| Crystal | Space group | Functional | Linear dichroism of the Cl K edge [Mb] | Depth of the Cl K edge's first peak under the conduction band by the Bethe-Salpeter equation [eV] |
|---|---|---|---|---|
| TbMoO4Cl | C2/m | BSE on r2SCAN | 0.07 | -3.0 |
| LaHCl$_{2}$ | P6$_{3}$/mmc, no. 194 | BSE on r2SCAN | 0.06 | 0.2 |
| TmBi$_{2}$O$_{4}$Cl | P4/mmm, no. 123 | BSE on r2SCAN | 0.08 | -2.3 |
| K2CuCl5 | I4mm | BSE on r2SCAN | 0.19 | 1.1 |
| potassium chloride (KCl) | - | BSE on r2SCAN | 0.00 | 0.4 |